{"formula": "W(110) with half a monolayer of O adsorbed at three-fold hollows in a (2×1) pattern", "case": "surface W atom (bonded to O and 10 W, and to C of the adsorbate; 1.1 Å below the adsorbate-free surface's top heavy atom) beside the adsorbed product of the step ZnEt2 → ZnEt* + Et*, adsorption density 0.88 nm⁻²", "xc": "PBEsol ΔSCF on r2SCAN+rVV10 geometries", "remark": "its lab check passed, but had no case like this; the product may have lower forms", "binding energy of the W 4f7/2 photoemission line (zero at the Fermi level, calibrated using one measured line) [eV]": 31.56, "W 4f7/2 binding energy shift relative to the substrate peak [eV]": 0.17}